DFT results

## α-gallium(III) nitride, cobalt interstitial (Coᵢ), charge state +1, S = 1, approximately C_3v symmetry
HSE results
sum of Co atomic spin populations: 1.83 electrons
sum of Ga atomic spin populations: 0.02 electrons
sum of N atomic spin populations: 0.15 electrons

## bixbyite indium(III) oxide, cobalt replacing indium (CoIn), q = 0, S = 2, 6-coordinate In site, mean In–O distance 2.18 Å, near-S₆ symmetry
r2SCAN on HSE06 geometries results
sum of Co atomic spin populations: 3.10 electrons
sum of In atomic spin populations: 0.03 electrons
sum of O atomic spin populations: 0.87 electrons

## diamond cubic silicon (space group #227), pair made of the cobalt interstitial and a germanium substitutional (Coᵢ–Ge_Si), charge +1, spin 1, about C2v symmetry
HSE results
sum of Co atomic spin populations: 1.81 electrons
sum of Ge atomic spin populations: -0.01 electrons
sum of Si atomic spin populations: 0.20 electrons

## monoclinic hafnia (space group #14), cobalt interstitial (Coᵢ), +2 charge state, S = 1/2, near-Ci symmetry
HSE results
sum of Co atomic spin populations: 1.01 electrons
sum of Hf atomic spin populations: 0.00 electrons
sum of O atomic spin populations: 0.00 electrons

## wurtzite zinc(II) oxide, cobalt replacing zinc (CoZn), charge state +1, S = 2, approximately Cs symmetry
HSE results
sum of Co atomic spin populations: 3.15 electrons
sum of O atomic spin populations: 0.80 electrons
sum of Zn atomic spin populations: 0.05 electrons